IrPdSi (space group F$\bar{4}$3m), neutral palladium vacancy, 48-atom cell | DFT (PBEsol) | density of states within about 0.4 eV of the Fermi energy: 0.403 states/eV per atom
La$_{2}$RuSi (space group R3m), neutral boron at an interstitial site, 28-atom cell | r2SCAN meta-GGA (remark: doubtful: the average over energy may be far from the value at the Fermi level itself, and can even change the other way) | density of states within about 0.4 eV of the Fermi energy: 0.903 states/eV per atom
D03 Mn$_{3}$Si, arsenic substituting for silicon, 1 in 8 | DFT (PBEsol) (remark: doubtful) | density of states within about 0.4 eV of the Fermi energy: 0.911 states/eV per atom | degree of spin polarisation around E$_{F}$: 64.21 % | total magnetic moment per cell: 9.579 Bohr magnetons | largest local magnetic moment (spin contribution): 2.269 Bohr magnetons
HgP2 (space group P-3m1), neutral P vacancy, 27-atom cell | HSEsol | density of states within about 0.4 eV of the Fermi energy: 0.148 states/eV per atom
Ni5Sb2 (space group P-1) | DFT (PBEsol) | density of states within about 0.4 eV of the Fermi energy: 0.746 states/eV per atom
CsCl-type RhIn (space group Pm-3m) | BEEF-vdW | density of states within about 0.4 eV of the Fermi energy: 0.503 states/eV per atom
Nb2MoSe6 (space group P-1) | r2SCAN meta-GGA | density of states within about 0.4 eV of the Fermi energy: 0.337 states/eV per atom
HfZrPt$_{12}$Ag$_{2}$ (space group I4/mmm) | DFT-LDA | density of states within about 0.4 eV of the Fermi energy: 0.791 states/eV per atom